Simulation summary

Al2GaInSe4, nanosheet by r²SCAN+D3(BJ) (remark: doubtful: it includes the strain energy of another functional's geometry) → mixing enthalpy ΔH_mix with respect to In3GaSe4 and Al3GaSe4 in the same 2D structure -12.45 meV atom⁻¹